In the lab, Sb2O3 (phase not stated) shows a band gap of 4.2 eV. Sb2O3 [Iba2] was studied in DFT-HSE06, where its calculated band gap equals 2.95 eV.
W$_2$NiC$_2$ [I4/mmm, No. 139] was studied in DFT-r2SCAN, where its ΔH$_f$ equals 0.16 eV atom⁻¹.
Within optB86b-vdW, Cs$_2$SrCaBr$_6$ [C2/m, No. 12] is found to have a ΔH$_f$ of -2.07 eV atom⁻¹.
Within DFT-r2SCAN, BaHgIn [P6$_3$/mmc, No. 194] is found to have a ΔH$_f$ of -0.57 eV atom⁻¹.
Within r2SCAN+rVV10, Fr$_2$TeAt$_6$ [Fm-3m, No. 225] is found to have a calculated density of 7.04 g/cm3 and a signed distance to the hull of all other phases (positive above) of -53 meV atom⁻¹.
Within DFT-PBE, Sr$_2$Pd$_3$O$_8$ [C2/m, No. 12] is found to have a signed distance to the hull of all other phases (positive above) of -69 meV atom⁻¹.
Within r2SCAN+rVV10, Pt$_2$SnTe$_2$ [C2/m, No. 12] is found to have a calculated density of 10.99 g/cm3, a signed distance to the hull of all other phases (positive above) of 97 meV atom⁻¹, an energy of cohesion of 4.55 eV atom⁻¹ and a density of states at the Fermi level of 0.38 per eV per atom.
PbMn$_{19}$O$_{20}$ [P1, No. 1] was studied in r2SCAN+U, where its calculated density equals 4.78 g/cm3 and its signed distance to the hull of all other phases (positive above) equals 31 meV atom⁻¹.
Within DFT-r2SCAN, BaSi(BO$_3$)$_2$ [R-3, No. 148] is found to have an atomic volume of 11.0 Å^3/atom.
Sc$_9$Be$_4$Si$_8$Te$_3$ [P-62m, No. 189] was studied in DFT-r2SCAN, where its ΔH$_f$ equals -0.81 eV atom⁻¹.
Within DFT-r2SCAN, NaTlTaF$_7$ [Cmcm, No. 63] is found to have an atomic volume of 15.5 Å^3/atom.
Within DFT-PBE, Pb$_3$O$_2$(SeO$_3$) [Cmc2$_1$, No. 36] is found to have a calculated smallest valence-to-conduction band separation at the same k-point of 2.67 eV.